InAlTeSe2 (Cm), at the lattice parameters of InAlTeS2 by r²SCAN+D3(BJ) => m_h* (harmonic average over directions) 0.480 m_0